Calculated properties

## SiGe in #160
PBEsol results
total-energy difference E − E(ordered P4322): 2.332 meV/atom